First-principles data

hydroxylated α-Al2O3(0001), with 15.3 bridging OH per nm², etch step *Al + *OH + HF(g) + H2O(g) → *Al-F + H2O(g) + H2O(g) (HF turning OH into H2O, with H2O as the proton's relay), 1.37 nm² cell | r²SCAN+rVV10 | Al-F separation at the saddle point (bond formed in the reaction) 1.99 Å | O-H distance at the transition state (a bond that the reaction forms, shorter of two) 1.01 Å | O-H distance at the transition state (a bond that the reaction forms, longer of two) 1.04 Å | r(F-H) at the TS, bond broken 1.40 Å | r(O-H) at the TS, bond broken 1.58 Å | r‡(O-Al), shorter of two cleaved bonds 1.91 Å